Calculated properties

DFT-r2SCAN run on Co4MnTe6 [R-3], (0001) plane strained biaxially by -1% (remark: not the ground state; doubtful) finished: energy relative to the unstrained structure = 0.755 meV atom⁻¹, mean in-plane stress σ∥ (positive = tensile) = -0.795 GPa